Simulation summary

With GGA-PBEsol, we obtain for trigonal K2RhO2F in No. 164 a lowest ω_opt(Γ) (< 0 if imaginary) of 102.1 1/cm, a ⟨ε∞⟩ of 5.157, a long-wavelength refractive index n∞ averaged over polarisation directions of 2.271 and a linear birefringence (e-ray index minus o-ray index) of -0.749.